| Compound | Symmetry | Case | Functional | Result | measured |
|---|---|---|---|---|---|
| FeIrCTe | #31 | - | DFT-HSE06 | largest atomic spin magnetic moment 2.631 Bohr magnetons | - |
| NiHfO3 | R3c | - | DFT-r2SCAN | largest atomic spin magnetic moment 1.612 Bohr magnetons | - |
| HfTi2VO8 | Pmmm | +3.6% shear strain between [010] and [001] | DFT-PBE | largest atomic spin magnetic moment 0.829 Bohr magnetons; energy difference ΔE with respect to the unstrained lattice 1.985 meV/atom; shear stress 1.605 GPa | - |
| TiV2AgF11 | #12 | - | PBE+U | largest atomic spin magnetic moment 1.880 Bohr magnetons | - |
| CoCl2 | #164 | - | vdW-DF-cx | largest atomic spin magnetic moment 2.474 Bohr magnetons | CoCl2 (rhombohedral, R-3m): ordered moment 3.1 μB (for Co, neutron diffraction) |
| rokühnite (H4FeO2Cl2) | - | +0.5% (010) biaxial strain | DFT-HSE06 | largest atomic spin magnetic moment 3.411 Bohr magnetons | - |
| Mn2SeTe | P2/m | - | DFT-HSE06 | largest atomic spin magnetic moment 4.482 Bohr magnetons | - |
| BiFePbBaO6 | #216 | AFM, alternating (001) planes | DFT-r2SCAN | largest atomic spin magnetic moment 3.172 Bohr magnetons | - |
| Fe10LuSi2 | #71 | - | DFT-PBE | largest atomic spin magnetic moment 2.350 Bohr magnetons | - |
| VPbY3O8 | #63 | - | PBE+U | largest atomic spin magnetic moment 0.000 Bohr magnetons | - |
| Sr3Mn2SbO8 | Pmm2 | - | DFT-r2SCAN | largest atomic spin magnetic moment 3.420 Bohr magnetons | - |
| GaFe3O6 | #146 | - | DFT (LDA) | largest atomic spin magnetic moment 3.630 Bohr magnetons | - |